Simulation summary

monoclinic yttrium indium aluminum nitride (YInAl2N4) (No. 12)
functional: PBEsol
mean distance from the In site to its 6 nearest neighbours: 2.307 Å

Na3In2Cl5 (C2/m)
functional: PBE
mean distance from the In site to its 6 nearest neighbours: 3.183 Å

Ge2InSb3Te4Se4 (Cm)
functional: PBEsol
mean distance from the In site to its 6 nearest neighbours: 2.992 Å

In6AlN7 (C2/m)
functional: PBE
mean distance from the In site to its 6 nearest neighbours: 2.342 Å

monoclinic In3SbSeTe5 (No. 8)
functional: PBE
mean distance from the In site to its 6 nearest neighbours: 3.025 Å

monoclinic indium scandium nitride (InScN2) (No. 12)
functional: PBE
mean distance from the In site to its 6 nearest neighbours: 2.334 Å